Simulation summary

Within DD-PBE0, H interstitial in 3:1:2 (In:Si:Zn) amorphous In-Si-Zn oxide (remark: a learned potential made the glass; not checked against measurements) is found to have a standard deviation over samples of the transition level (+1/-1, between each charge's most stable site, counting only the hydride at -1) of 0.15 eV.